Computed values

[PBE] Fe6SiP (P4/mmm): calculated band gap = 0.00 eV
[r²SCAN] SrCo5Si3 (Cmcm, no. 63), NSP calculation: enthalpy of formation = -0.21 eV per atom
[PBE] Ce2CoIn8 (P4/mmm, no. 123): net spin moment = 0.00 μB/atom
[r2SCAN+rVV10] ZnCl2 (I-42d): enthalpy of formation = -1.42 eV per atom [experiment: formation enthalpy = -415.3 kJ/mol (α, 298 K)]
[r2SCAN+rVV10] NiAsTe (P2_13, no. 198): volume = 18.5 Å³/atom
[PBE] SrIr2B2 (Fddd, no. 70): G = 67.3 GPa, Young's modulus (Y) = 178 GPa
[DD-r2SCANH with spin-orbit coupling] SrMg4S5 (R-3m, no. 166): calculated band gap = 4.07 eV
[r²SCAN] Ta3VRe2Al2 (C2, no. 5): density ρ = 13.59 g/cm3, energy above the convex hull of competing phases = 82 meV/atom, cohesion energy = 6.69 eV per atom, total density of states (TDOS) at E_F = 0.46 per eV per atom